Calculated properties

1. monoclinic Li2CePaSe4 (space group #10): DFT-r2SCAN mean Bader basin volume (Li) 4.2 Å³, mean Bader basin volume (Ce) 21.1 Å³, mean Bader basin volume (Pa) 22.5 Å³, mean Bader basin volume (Se) 36.2 Å³
2. monoclinic Sc2Hf4Sn3N3 (space group #15): DFT-r2SCAN mean Bader basin volume (Sc) 10.5 Å³, mean Bader basin volume (Hf) 14.4 Å³, mean Bader basin volume (Sn) 27.5 Å³, mean Bader basin volume (N) 13.0 Å³